{"compound": "SrPtO3", "space_group": "P63mc, #186", "method": "r²SCAN + SOC", "Eg (r2SCAN+SOC) [eV]": 2.18}